Simulation summary

According to LDA, a neutral germanium vacancy defect (Vac(Ge)) (site 3 of 3) in calcium copper zinc germanide Ca2Cu3ZnGe4 (P-4m2) (30-atom supercell) has a density of states within about 0.4 eV of the Fermi level of 0.395 states/eV per atom.
At the HSE06 level, substitutional iron on the manganese site (Fe(Mn)) in scandium manganese sulfide Sc2MnS4 (C2/m) (substituted fraction x = 1/4) shows a computed widest gap near the Fermi level of 2.100 eV, a computed gap between filled and empty levels of 2.100 eV, a net spin moment of the cell of 1 μB and a largest spin moment on one atom of 4.538 μB.
According to r²SCAN, the (101) surface of niobium sulfide Nb5S4 (I4/m) (thickness t = 6.2 Å) has a surface energy of 1.46 J/m2.
According to optB88-vdW, the (0001) surface of platinum gold telluride Pt2AuTe3 (P-3m1) (thickness t = 10.2 Å) (remark: doubtful: it includes the strain energy of another functional's geometry) has a surface energy of 0.36 J/m2.
At the PBEsol level, Mg2VO4 (Fd-3m) shows an elastic constant C44 of 88.67 GPa, a largest spin moment on one atom of 0.807 μB and a Poisson's ratio (Hill average) of 0.297.
According to r²SCAN, the (101) surface of CaNi4Si2 (I4/mcm) (10.1 Å film) (remark: doubtful: the cells may differ in a second way, such as a distortion that only some of them made, so their differences needn't come from the stated change) has a surface energy of 1.72 J/m2.
At the PBEsol level, the W-Mo compound W8Mo (I4/mmm) shows a bulk modulus of 319 GPa.
According to mBEEF, substitutional tungsten on the vanadium site (W(V)) in Nb-V-Pd compound Nb6VPd (I4/mmm) (substituted fraction x = 1/4) (remark: doubtful: it includes the strain energy of another functional's geometry) has a substitution energy of -0.05 eV.